Calculated properties

Calculations on TiCl4 adsorbed on Al-terminated Al3Ti(110) precovered with 17.1 H per nm² (1.4 nm² cell) with rev-vdW-DF2 (remark: an adsorbed state may be short-lived; the search may have missed a lower arrangement of the layer) yield a shortest bond from adsorbate Ti to surface Al of 3.07 Å, a shortest bond from adsorbate Cl to surface Al of 2.35 Å and a longest Ti-Cl bond length within the adsorbate of 2.49 Å.